Calculated properties

[rVV10] MoCr, (110) film, about 10 Å thick, with W for the outermost Cr: workfunction = 5.2 eV
[r2SCAN] orthorhombic Ru3Ga2Al (space group #65), (100) surface, thickness t = 6.3 Å: workfunction = 4.7 eV
[r2SCAN] RhPd4 (space group R-3m), (10-11) surface, 9.4 Å film: workfunction = 4.9 eV
[mBEEF] MgNi2Ga, thin film exposing the (110) face, thickness ~8 Å, Sn replacing the outermost Ga atoms: workfunction = 4.3 eV